Simulation summary

| Crystal | Symmetry | Case | Method | Remark | Result |
|---|---|---|---|---|---|
| CaPtGa | Pnma | (010) surface, 4.4 Å film | DFT (r2SCAN) | doubtful | electronic DOS in a window of about ±0.2 eV centered on the Fermi energy 0.363 states/eV per atom |
| PtSeTe | No. 156 | ultrathin sheet, 2 layers | DFT (LDA) | - | electronic DOS in a window of about ±0.2 eV centered on the Fermi energy 0.242 states/eV per atom |
| Sr<sub>2</sub>CuO<sub>4</sub> | No. 139 | - | DFT (PBE) | doubtful | electronic DOS in a window of about ±0.2 eV centered on the Fermi energy 0.486 states/eV per atom |
| (11-20) α-Zr surface | No. 194 | 4.8 Å film | DFT (PBEsol) | - | electronic DOS in a window of about ±0.2 eV centered on the Fermi energy 1.747 states/eV per atom |
| (0001) Cu<sub>2</sub>HfP<sub>2</sub> surface | No. 164 | 6.1 Å film | DFT (LDA) | - | electronic DOS in a window of about ±0.2 eV centered on the Fermi energy 0.198 states/eV per atom |
| (010) Ta<sub>3</sub>Ti surface | No. 65 | 9.3 Å film | DFT (LDA) | - | electronic DOS in a window of about ±0.2 eV centered on the Fermi energy 1.792 states/eV per atom |
| (100) Ru<sub>2</sub>Cu<sub>3</sub>Al<sub>5</sub> surface | No. 12 | 6.1 Å film | DFT (PBEsol) | - | electronic DOS in a window of about ±0.2 eV centered on the Fermi energy 0.471 states/eV per atom |
| CSi<sub>3</sub> | No. 160 | - | DFT (r2SCAN) | - | electronic DOS in a window of about ±0.2 eV centered on the Fermi energy 0.155 states/eV per atom; Fermi velocity averaged over the Fermi surface 6.337 10⁵ m/s |
| (100) ZrTiGeSi<sub>3</sub> surface | No. 5 | 4.3 Å film | DFT (PBEsol) | - | electronic DOS in a window of about ±0.2 eV centered on the Fermi energy 0.538 states/eV per atom |
| Ta2C | Pbcn | (001) surface, 10.7 Å film | RPBE | - | electronic DOS in a window of about ±0.2 eV centered on the Fermi energy 0.504 states/eV per atom |
| (11-20) ordered TiSe<sub>0.5</sub>S<sub>0.5</sub> surface | No. 187 | 11.5 Å film | DFT (PBEsol) | - | electronic DOS in a window of about ±0.2 eV centered on the Fermi energy 0.788 states/eV per atom |
| CaBi<sub>2</sub> | No. 63 | - | DFT (PBE) | - | electronic DOS in a window of about ±0.2 eV centered on the Fermi energy 0.375 states/eV per atom |